Ni2CuAgInSn [Amm2]
functional: SG4
remark: doubtful: it includes the strain energy of another functional's geometry
alloy formation enthalpy from the Amm2 parent compounds Ni2CuAgIn2 and Ni2CuAgSn2: -20.02 meV atom⁻¹